We ran DFT (r2SCAN) on LaHfNbO5 (Pbam) and found that its net magnetic moment μ is 0.00 Bohr magnetons per atom.

We ran DFT (r2SCAN) on silver niobate (C2/c) and found that its net magnetic moment μ is 0.00 Bohr magnetons per atom.

When LaVS₄ (P2₁/m) is calculated with r2SCAN+rVV10, the net magnetic moment μ is 0.00 Bohr magnetons per atom.

We ran DFT (r2SCAN) on YInW₂N₆ (I4₁/a) and found that its net magnetic moment μ is 0.00 Bohr magnetons per atom.

We ran r2SCAN+rVV10 on In3GaSb4 (I-42m) and found that its net magnetic moment μ is 0.00 Bohr magnetons per atom.

We ran r2SCAN+rVV10 on SiTeSe (I2₁2₁2₁) and found that its net magnetic moment μ is 0.00 Bohr magnetons per atom.

When Rh₂Sb (Fm3̄m) is calculated with DFT (r2SCAN), the net magnetic moment μ is 0.00 Bohr magnetons per atom.

When MgVSiO₄ (Imma) is calculated with hybrid DFT (HSE06), the net magnetic moment μ is 0.00 Bohr magnetons per atom.